A surface Co atom (bonded to 9 Co, and to 2 Si of the adsorbate; 0.1 Å above the adsorbate-free surface's top heavy atom) beside reacted Si2H6 (split into H4Si2 (on Co) and 2 × H (on Co)) on pristine Co(0001) (surface concentration Γ = 1.19 nm⁻²) was studied in r²SCAN ΔSCF on r²SCAN+rVV10 geometries (remark: its lab check passed, but had no case like this; other products may be lower; about the mean of a spin-split line), where its XPS chemical shift of Co 2p3/2 from the substrate component equals 0.06 eV, its Co 2p3/2 initial-state shift vs. the substrate line equals -0.03 eV and its final-state contribution to the Co 2p3/2 core-level shift relative to the substrate peak equals 0.09 eV.